[MACE-MPA-0 (machine-learned potential)] Hf₈Si (space group I4/mmm): lowest optical phonon frequency at Γ (imaginary shown as negative) = 54.15 cm-1
[DFT (PBEsol)] BaIrCu₂ (space group R-3m): lowest optical phonon frequency at Γ (imaginary shown as negative) = 48.43 cm-1
[PET-OMat-S (machine-learned potential)] W2Pd3Pt3 (space group C222): lowest optical phonon frequency at Γ (imaginary shown as negative) = 67.25 cm-1
[PET-MAD-S 1.6 (machine-learned potential)] KNa₂VO₄ (space group I-42m): lowest optical phonon frequency at Γ (imaginary shown as negative) = 120.4 cm-1
[SevenNet-l3i5+D3(BJ) (machine-learned potential)] bromoform (CHBr₃) (space group P6₃): lowest optical phonon frequency at Γ (imaginary shown as negative) = 23.48 cm-1
[DFT (PBEsol)] Sc3PtAu2 (space group P4/mmm): lowest optical phonon frequency at Γ (imaginary shown as negative) = 52.96 cm-1
[SevenNet-l3i5 (machine-learned potential)] ScFe₂AlO₆ (space group P4/mmm): lowest optical phonon frequency at Γ (imaginary shown as negative) = -334.2 cm-1
[DFT (PBEsol)] D022 TiAl3 (space group I4/mmm): lowest optical phonon frequency at Γ (imaginary shown as negative) = 202.9 cm-1
[DFT (PBEsol)] Ca₂MgRu₂ (space group Immm): lowest optical phonon frequency at Γ (imaginary shown as negative) = 81.56 cm-1
[SevenNet-0 (machine-learned potential)] Hf3Nb3Ge2Si (space group P-62m): lowest optical phonon frequency at Γ (imaginary shown as negative) = 55.48 cm-1
[DFT (PBEsol)] FrKNaBi (space group P-3m1): lowest optical phonon frequency at Γ (imaginary shown as negative) = 25.97 cm-1
[DFT (PBEsol)] CrMnF₆ (space group R-3): lowest optical phonon frequency at Γ (imaginary shown as negative) = 79.74 cm-1
[PET-MAD-S 1.6 (machine-learned potential)] Pd₅PbAs (space group P4/mmm): lowest optical phonon frequency at Γ (imaginary shown as negative) = 76.65 cm-1
[MACE-MPA-0 (machine-learned potential)] InGa₆Sb₇ (space group R3m): lowest optical phonon frequency at Γ (imaginary shown as negative) = 23.53 cm-1
[SevenNet-l3i5 (machine-learned potential)] Mn₂CoPd₃ (space group Cmmm): lowest optical phonon frequency at Γ (imaginary shown as negative) = 62.39 cm-1
[vdW-DF-C09] LiNbIrTl (space group F-43m): lowest optical phonon frequency at Γ (imaginary shown as negative) = 153.9 cm-1
[PET-OMat-S (machine-learned potential)] FeCu₄Ni₄ (space group I4/mmm): lowest optical phonon frequency at Γ (imaginary shown as negative) = 156.9 cm-1
[PET-OMAD-S (machine-learned potential)] Rb₂AgRhCl₆ (space group Fm-3m): lowest optical phonon frequency at Γ (imaginary shown as negative) = -31.18 cm-1
[PET-MAD-S 1.6 (machine-learned potential)] Zr₃TaAl₂C₂ (space group P-3m1): lowest optical phonon frequency at Γ (imaginary shown as negative) = 41.60 cm-1
[PET-OMat-S (machine-learned potential)] KBiHf2O6 (space group Amm2): lowest optical phonon frequency at Γ (imaginary shown as negative) = 44.78 cm-1
[r²SCAN+D3(BJ)] CBrN (space group I4mm): lowest optical phonon frequency at Γ (imaginary shown as negative) = 126.0 cm-1
[SevenNet-0 (machine-learned potential)] BaNiO₂ (space group P3₁21): lowest optical phonon frequency at Γ (imaginary shown as negative) = 78.74 cm-1
[PET-MAD-S 1.6 (machine-learned potential)] Cd₃Hg₂S₄Se (space group Imm2): lowest optical phonon frequency at Γ (imaginary shown as negative) = -103.4 cm-1
[MACE-MPA-0 (machine-learned potential)] V7Cr6 (space group R-3m): lowest optical phonon frequency at Γ (imaginary shown as negative) = 95.28 cm-1
[MACE-MPA-0 (machine-learned potential)] TiMo₂CrN₄ (space group P3m1): lowest optical phonon frequency at Γ (imaginary shown as negative) = 100.0 cm-1
[CHGNet 0.3.0 (machine-learned potential)] In₂PAs (space group P-4m2): lowest optical phonon frequency at Γ (imaginary shown as negative) = 27.41 cm-1
[DFT (PBEsol)] HfZrIrCo (space group F-43m) (remark: not the ground state): lowest optical phonon frequency at Γ (imaginary shown as negative) = 104.3 cm-1
[PET-OMat-S (machine-learned potential)] FeCo₇ (space group Pmmm): lowest optical phonon frequency at Γ (imaginary shown as negative) = 113.7 cm-1
[MACE-MPA-0 (machine-learned potential)] Ta3V4 (space group I4/mmm): lowest optical phonon frequency at Γ (imaginary shown as negative) = 41.23 cm-1
[DFT (PBEsol)] zinc silicon nitride (ZnSiN₂) (space group R3m), keeping the ZnGeN₂ lattice: lowest optical phonon frequency at Γ (imaginary shown as negative) = 169.0 cm-1
[PET-OMat-S (machine-learned potential)] PdIn₂ (space group Fm-3m): lowest optical phonon frequency at Γ (imaginary shown as negative) = 120.5 cm-1
[DFT (PBEsol)] TaIr₃ (space group R-3m): lowest optical phonon frequency at Γ (imaginary shown as negative) = 106.8 cm-1